{"formula": "Nb3MnFe4Sb4", "sg": "P-43m", "xc": "DFT-r2SCAN", "net magnetic moment [μB per atom]": 0.00}
{"formula": "AlTlSiO₄", "sg": "Pnma", "xc": "DFT-r2SCAN", "net magnetic moment [μB per atom]": 0.00}
{"formula": "ReTi₂Zr₆", "sg": "C2/m", "xc": "DFT-r2SCAN", "net magnetic moment [μB per atom]": 0.00}
{"formula": "Ba₃TeO₆", "sg": "P2₁/c", "xc": "DFT-r2SCAN", "net magnetic moment [μB per atom]": 0.00}
{"formula": "Ge2SeCl2", "sg": "R3m", "xc": "r2SCAN+D4", "net magnetic moment [μB per atom]": 0.00}
{"formula": "B2 NaF", "xc": "DFT-r2SCAN", "net magnetic moment [μB per atom]": 0.00}
{"formula": "PbMg₂CaBa₂Sb₃", "sg": "P3̄m1", "xc": "DFT-r2SCAN", "net magnetic moment [μB per atom]": 0.00}
{"formula": "MoSc₇N₈", "sg": "Cmmm", "xc": "DFT-PBEsol", "net magnetic moment [μB per atom]": 0.00}